DFT results

amorphous HfO2/amorphous SiO2 stack sandwiched between TiN(001) electrodes with 1.7 additional oxygen atoms/nm², Ti atom (bonded to 1 C at 1.87 Å and 5 N at 2.11 to 2.35 Å; bonded to the added C; in the electrode's outer plane against the amorphous HfO2) at C on O's site (2.1 Å into the amorphous HfO2 from the electrode's outer plane) in a stack | r²SCAN ΔSCF (remark: atoms' shifts narrowly missed their lab check; one small model of the interface; includes a wider rearrangement of the stack) | core-level Ti 2p binding-energy shift (relative to the same atom without the defect): -0.28 eV